Computed values

At the RPBE//rev-vdW-DF2 level, the reaction Cu(acac)2(g) + HCHO(g) → Cu(s) + 2 CH3CCH(g) + 2 CH2CO(g) + CO(g) + 2 H2O(g) (acac: acetylacetonate) (remark: this method missed its lab check, putting depositions too far uphill) shows a ZPE-uncorrected reaction energy (electronic energies only) of 4.77 eV, a Δ_rG at 200 °C, p_i = 1 bar for every gas of 0.38 eV, a Δ_rG at 300 °C, p_i = 1 bar for every gas of -0.44 eV and a Δ_rG at 400 °C, p_i = 1 bar for every gas of -1.26 eV.